First-principles data

| Crystal | Space group | Functional | Result |
|---|---|---|---|
| TaCoRu2 | P4/mmm | r2SCAN with spin–orbit coupling | orbital moment of Ru for c-axis magnetisation 0.004 μ_B; m_orb(Ru) for M ∥ a 0.017 μ_B |
| V₄Cr₃Ni | Pmmm, #47 | r2SCAN with spin–orbit coupling | m_orb(Ni) for M ∥ a 0.020 μ_B |
| MgRuSbO6 | P42nm | r2SCAN with spin–orbit coupling | orbital moment of Ru for c-axis magnetisation -0.013 μ_B; m_orb(Ru) for M ∥ a -0.017 μ_B |
| BaCr(PO₄)₂ | P3̄, #147 | r2SCAN with spin–orbit coupling | m_orb(Cr) for M ∥ a -0.037 μ_B |
| CdCr2SeS3 | Imm2 | r2SCAN with spin–orbit coupling | μ_orb of Se (spins ∥ b) 0.004 μ_B |
| IrPdPt₆ | P4/mmm, #123 | r2SCAN with spin–orbit coupling | orbital moment of Ir for c-axis magnetisation 0.080 μ_B; orbital moment of Pd for c-axis magnetisation -0.002 μ_B; m_orb(Ir) for M ∥ [110] 0.098 μ_B; m_orb(Pd) for M ∥ [110] -0.015 μ_B |
| KMnSb | P4/nmm | r2SCAN with spin–orbit coupling | orbital moment of Mn for c-axis magnetisation 0.034 μ_B; m_orb(Mn) for M ∥ a 0.024 μ_B |
| MnFe₂Sn₃ | Cmmm, #65 | r2SCAN with spin–orbit coupling | m_orb(Mn) for M ∥ a 0.027 μ_B; m_orb(Fe) for M ∥ a 0.068 μ_B; μ_orb of Mn (spins ∥ b) 0.013 μ_B; μ_orb of Fe (spins ∥ b) 0.071 μ_B |
| Ti₅CrCo₆ | Cmmm, #65 | r2SCAN with spin–orbit coupling | μ_orb of Cr (spins ∥ b) -0.008 μ_B; m_orb(Cr) for M ∥ a -0.010 μ_B |
| Ni₅Ru | Pmmn, #59 | r2SCAN with spin–orbit coupling | orbital moment of Ru for c-axis magnetisation 0.053 μ_B; m_orb(Ru) for M ∥ a 0.055 μ_B |
| Cu3Au-type MnZn₃ | - | r2SCAN with spin–orbit coupling | m_orb(Mn) for M ∥ a 0.011 μ_B; μ_orb of Mn (spins ∥ b) 0.008 μ_B |
| Sc2FePt3Si4 | P-4m2 | r2SCAN with spin–orbit coupling | μ_orb of Sc (spins ∥ b) -0.006 μ_B |